According to r2SCAN meta-GGA, the S$_{\mathrm{Cl}}$ defect (site 1 of 3) in cesium aluminum chloride (space group Pnma) (on 1 of 32 sublattice sites) has a substitution energy of 3.0 eV.
At the HSE03 level, the (110) face of ScZr$_4$In$_5$ (space group P4/mmm) (8.8 Å thin film) shows a vacuum work function of 3.9 eV.
According to rev-vdW-DF2, a neutral N vacancy in AgNCO (space group Cmcm) (32-atom cell) (remark: doubtful: the moment doesn't fit the electron count, so bands are partly filled on this k-mesh) has a net magnetic moment of the simulation cell (spin only) of 0.782 Bohr magnetons and a maximum site-projected spin moment of 0.126 Bohr magnetons.
According to HSE06 hybrid DFT, a 2D sheet of Zr$_2$SeTe$_3$ has a theoretical gap between the highest occupied and lowest unoccupied levels of 0.121 eV.
At the HSE06 hybrid DFT level, CoC$_4$N$_2$H$_4$Cl$_2$ (space group Cmmm) shows a net magnetization of 0.2 μ_B/atom.
According to HSE12s+SOC, TaCuZn$_2$ (space group Cmmm) has a cell volume per atom of 15 Å^3/atom.
At the r2SCAN meta-GGA level, K$_3$Ag$_5$F$_8$ (space group Amm2) shows a theoretical bandgap energy of 1.3 eV.
According to DFT (PBEsol), the (001) surface of Sc3Se2S2 (space group C2/m) (12.8 Å film) has a surface energy of 0.5 J/m2.
At the DSH level, Ca$_3$Al$_2$P$_4$ (space group C2/c) shows a theoretical widest gap in the density of states around E$_F$ of 2.155 eV and a theoretical gap between the highest occupied and lowest unoccupied levels of 2.155 eV.
At the r2SCAN meta-GGA level, the (001) surface of TlIO4 (space group I41/a) (12.6 Å film) shows an ionisation energy of 7.6 eV.
At the mBEEF level, SrCaRu2Pb4O12 (space group P-1) (remark: doubtful: it includes the strain energy of another functional's geometry) shows an energy relative to the composition-weighted average of SrRuPb$_2$O$_6$ and CaRuPb$_2$O$_6$ in their P21/c forms of 5.568 meV atom⁻¹.
According to OFR2, a 2D sheet of arsenic (space group P$\bar{3}$m1) (2 ML) has an E$_{vac}$ − E$_{CBM}$ of 4.0 eV.
At the MACE-MPA-0 (machine-learned potential) level, Ti4RuPd (space group P4/mmm) shows a cell volume per atom of 16 Å^3/atom.
At the BEEF-vdW level, the Br$_{\mathrm{S}}$ defect (next to 1 Zn) in Zn$_2$In$_2$S$_5$ (space group R3m) (on 1 of 20 sublattice sites) (remark: doubtful: it includes the strain energy of another functional's geometry) shows a substitution energy of 0.3 eV.
According to PET-MAD-S 1.6 (machine-learned potential), the (110) face of ZrAg$_5$ (space group P4/mmm) (6.2 Å thin film) has a surface energy of 1.2 J/m2.
At the r²SCAN+SOC level, the neutral Mo$_{\mathrm{Al}}$ defect (next to 7 Mo and 5 Nb) in Nb$_5$Mo$_7$Pt$_2$Al$_2$ (space group Pm) (relative to the pure elements, supercell of 32 atoms) (remark: doubtful: it includes the strain energy of another functional's geometry) shows an E$_f$ of 1.0 eV.
According to r²SCAN+D3(BJ), the neutral V$_{\mathrm{Bi}}$ defect (site 2 of 3) in Bi$_3$SbSTe$_5$ (space group Cm) (30 atoms per supercell) (remark: doubtful: the moment doesn't fit the electron count, so bands are partly filled on this k-mesh) has a net magnetic moment of the simulation cell (spin only) of 1.437 Bohr magnetons and a maximum site-projected spin moment of 0.250 Bohr magnetons.
At the r2SCAN meta-GGA level, Ta$_4$Mo (space group I4/mmm) shows a unit-cell parameter a of 3.255 Å, a cell length c of 16.50 Å, a calculated density of 15.57 g/cm^3, an average nearest-neighbor distance ⟨d$_{NN}$⟩ of 2.809 Å and a shortest interatomic distance of 2.786 Å.
According to r2SCAN meta-GGA, the neutral V$_{\mathrm{Ge}}$ defect in YRu$_2$GeP (space group I4mm) (relative to the pure elements, supercell of 25 atoms) has an E$_f$ of 3.8 eV.
According to DFT (PBEsol), Sc$_3$GaAl$_2$P$_6$ (space group C222) has an E$_{form}$ of -0.7 eV per atom.
At the HSE06 hybrid DFT level, the (101) face of Nb$_2$Rh (space group I4/mcm) (6.0 Å thin film) shows a theoretical bandgap energy of 0.0 eV.
At the r2SCAN meta-GGA level, the (100) face of Ca$_6$ZnGa (space group I4/mmm) (5.2 Å thin film) shows a surface energy of 0.6 J/m2.
At the HSE06 hybrid DFT level, W$_4$Ru$_6$NiPt (space group P1) shows a theoretical bandgap energy of 0.0 eV.
At the r²SCAN+D3(BJ) level, the neutral v$_{\mathrm{V}}$ defect in Hf$_2$VS$_4$Se$_2$ (space group P$\bar{3}$m1) (relative to the pure elements, supercell of 36 atoms) shows an E$_f$ of 4.5 eV.
According to HSE06 hybrid DFT, Ca2CdO3 (space group Immm) has a unit-cell parameter a of 3.377 Å, a lattice parameter b of 4.769 Å, a cell length c of 10.05 Å, a calculated density of 4.936 g/cm^3, an average nearest-neighbor distance ⟨d$_{NN}$⟩ of 2.375 Å and a shortest interatomic distance of 2.366 Å.
At the DFT (PBEsol) level, the (100) face of tetragonal CePdAl$_3$ (10.6 Å thin film) shows a density of states within about 0.2 eV of the Fermi energy of 2.126 states/eV per atom.
According to PBEsol+DMFT, the neutral V$_{\mathrm{Co}}$ defect in RuIr$_2$Co (space group I$\bar{4}$m2) (32 atoms per supercell) has a maximum PM-phase persistent d-shell moment of 0.415 Bohr magnetons and a maximum instantaneous local moment of a d shell of 1.577 Bohr magnetons.
According to r²SCAN+D3(BJ), the Cl$_{\mathrm{S}}$ defect in a sheet of Mg$_2$Ga$_2$S$_2$Se$_3$ (12.5% Cl doping) (remark: doubtful: the k-mesh, or the interpolation on it, may be too coarse) has a vacuum work function of 3.7 eV.
At the rev-vdW-DF2 level, Ag substituting for Ni in Hf2TiNi4Si4 (space group Immm) (1 in 12) shows a density of states within about 0.4 eV of the Fermi energy of 0.448 states/eV per atom.
At the r2SCAN meta-GGA level, Mg$_4$PtSi$_2$ (space group R$\bar{3}$m) shows a density of states within about 0.4 eV of the Fermi energy of 0.331 states/eV per atom.
At the DFT (PBEsol) level, the (10$\bar{1}$0) face of TiNi$_2$ (space group P6$_3$/mmc) (4.1 Å thin film) shows a surface energy of 2.4 J/m2.
According to HSE06 hybrid DFT, the Mo$_{\mathrm{Nb}}$ defect in RbB$_2$NbO$_6$ (space group Pmn2$_1$) (on 1 of 4 sublattice sites) has a theoretical gap between the highest occupied and lowest unoccupied levels of 2.327 eV, a net magnetic moment of the simulation cell (spin only) of 1 Bohr magnetons and a maximum site-projected spin moment of 0.865 Bohr magnetons.